Computed values

formula	space group	functional	result
Ta3ZrW2	#123	LDA	mean density of states in a window of roughly ±0.2 eV centred on EF 0.944 states/eV per atom
W3MoCo2	Fmm2	r²SCAN	mean density of states in a window of roughly ±0.2 eV centred on EF 0.819 states/eV per atom; Drude plasma energy ħω_p averaged over directions 3.618 eV; orientationally averaged ρλ figure of merit 11.13 10⁻¹⁶ Ω m²
Sr3Zn2P4	C2/m	PET-MAD-S 1.6 (machine-learned potential)	atomic volume 22.8 Å3/atom
MgHfSb	#129	GGA-PBEsol	K0 79 GPa
SnPb3O8	#6	LDA	mean density of states in a window of roughly ±0.4 eV centred on EF 0.482 states/eV per atom
MoCuAl2	#123	LDA	S-wave velocity of the polycrystalline material 3.559 km/s; Debye temperature from elastic constants 496.5 K
Cu2CdCl4	#111	LDA	conduction-band effective mass 0.28 mₑ
CsBaSb	P4/nmm	r2SCAN0	theoretical minimum direct band gap 2.349 eV